First-principles data

Mo_Al at the (211) twin boundary in θ-CuAl2, one solute atom per 0.74 nm²; RPBE (remark: not checked against measurements); E_seg,min (from a substitutional site in bulk CuAl2, negative if bound) -0.84 eV